Computed values

## zinc blende SiC, Pt(Si) center, 3C polytype, charge 0, spin 1, about Cs symmetry, nucleus: C with 3 Si at 1.84 to 1.88 Å and 1 Pt at 2.04 Å, 2.04 Å from the atom with the most spin, mean of 2 alike
HSE06 hybrid DFT results
remark: the ground state is unsure
¹³C hyperfine A-tensor eigenvalue closest to zero: -0.48 MHz
A(¹³C) principal value (second largest in magnitude): 4.26 MHz
¹³C hyperfine tensor eigenvalue with the largest absolute value: 25.2 MHz
core spin-polarisation contribution to the ¹³C Fermi contact term: -10.3 MHz

## C (#227), Mg(C)–v(C) center, charge -2, spin 1, about D3d symmetry, nucleus: C with 4 C at 1.50 to 1.55 Å, 1.5 Å from the atom with the most spin, mean of 12 alike
HSE06 hybrid DFT results
¹³C hyperfine A-tensor eigenvalue closest to zero: -2.33 MHz
A(¹³C) principal value (second largest in magnitude): -3.88 MHz
¹³C hyperfine tensor eigenvalue with the largest absolute value: -4.80 MHz
core spin-polarisation contribution to the ¹³C Fermi contact term: -0.19 MHz